Computed values

| Crystal | System | Method | Remark | Scatter (1σ) of the shift of the centroid of the O K-edge absorption (over 24 sites) [eV] | Shift of the centroid of the O K-edge absorption (relative to the same atom without the defect, mean over the 5 sites where it's bonded to 2 In, 1 Ga and 1 Zn) [eV] | Shift of the centroid of the O K-edge absorption (relative to the same atom without the defect, mean over the 3 sites where it's bonded to 3 In) [eV] | Shift of the centroid of the O K-edge absorption (relative to the same atom without the defect, mean over the 3 sites where it's bonded to 3 In and 1 Zn) [eV] |
|---|---|---|---|---|---|---|---|
| amorphous phase of In-Ga-Zn-O with 4:2:3 cation stoichiometry | O atom (of those within 4 Å) whose 1s level changes most at an O vacancy (charge +2) | r2SCAN with a full core hole | such values missed their lab check; a learned potential made the glass; some sites aren't minima in HSE06; some sites include a lasting rearrangement of the glass | 0.19 | 0.04 | -0.06 | -0.08 |